First-principles data

rock-salt ZrN, neutral Zr vacancy defect, 32-atom simulation cell, N-rich chemical potentials | PBEsol (remark: doubtful) | defect formation enthalpy ΔHf -0.31 eV
ordered Ge0.1Si0.9 (space group P1, triclinic), neutral Si vacancy defect (site 5 of 9), 30-atom simulation cell, Ge-rich chemical potentials | SCAN (remark: doubtful: it includes the strain energy of another functional's geometry) | defect formation enthalpy ΔHf 4.00 eV
GaAl (space group C2/m), neutral Ga vacancy, 36-atom cell, Al-rich | PBEsol (remark: doubtful) | defect formation enthalpy ΔHf 0.38 eV
ordered In0.5Al0.5P0.75As0.25 (space group Amm2, orthorhombic), neutral As antisite on the Al site (next to 4 P), 32-atom supercell, referenced to the pure elements | LDA (remark: doubtful: it includes the strain energy of another functional's geometry) | defect formation enthalpy ΔHf 2.39 eV
spinel MgRh2O4 (space group Fd-3m), neutral O vacancy, 28-atom cell, from the pure elements | r2SCAN | defect formation enthalpy ΔHf 3.57 eV
NiSnO2Cl2 (space group Pmm2), neutral Ni vacancy, 24-atom cell, from the pure elements | vdW-DF-cx | defect formation enthalpy ΔHf 1.34 eV
Mg2CdZn3O6 (space group R3), neutral Mg vacancy (site 2 of 2), 24-atom cell, from the pure elements | PBEsol | defect formation enthalpy ΔHf 8.50 eV
BiMgK (space group P4/nmm, tetragonal), neutral Bi vacancy defect, 24-atom supercell, referenced to the pure elements | PBE | defect formation enthalpy ΔHf 2.70 eV
InTlS2-II, neutral Tl vacancy defect, 28-atom supercell, referenced to the pure elements | PBE (remark: doubtful: it includes the strain energy of another functional's geometry) | defect formation enthalpy ΔHf 0.85 eV
CrSi2 (space group I4/mmm, tetragonal), neutral interstitial H, 27-atom simulation cell, Cr-rich chemical potentials | PET-OMat-S (machine-learned potential) | defect formation enthalpy ΔHf 1.20 eV
NbAlCSi (space group R3m, rhombohedral), neutral Si vacancy defect, 28-atom supercell, referenced to the pure elements | PET-OMAD-S (machine-learned potential) | defect formation enthalpy ΔHf 1.75 eV
ordered Sn0.1Ge0.9 (space group Cm, monoclinic), neutral Ge vacancy defect (site 2 of 9), 30-atom simulation cell, Sn-rich chemical potentials | LDA | defect formation enthalpy ΔHf 1.66 eV
ZnNi4Zr (space group F-43m, cubic), neutral Zr vacancy defect, 24-atom supercell, referenced to the pure elements | PET-OMat-S (machine-learned potential) | defect formation enthalpy ΔHf 4.06 eV
SnSe2, neutral Sn vacancy defect in a sheet, 36-atom simulation cell, Sn-rich chemical potentials | PBE | defect formation enthalpy ΔHf 4.79 eV
ordered Ge0.25Si0.75 (space group P2/m, monoclinic), neutral Si vacancy defect (next to 4 Si), 32-atom simulation cell, Ge-rich chemical potentials | PBEsol (remark: doubtful: it includes the strain energy of another functional's geometry) | defect formation enthalpy ΔHf 3.59 eV
Hf3S2Se2Te2, neutral S vacancy in a sheet, 27-atom cell, from the pure elements | PBE (remark: doubtful: it includes the strain energy of another functional's geometry) | defect formation enthalpy ΔHf 3.65 eV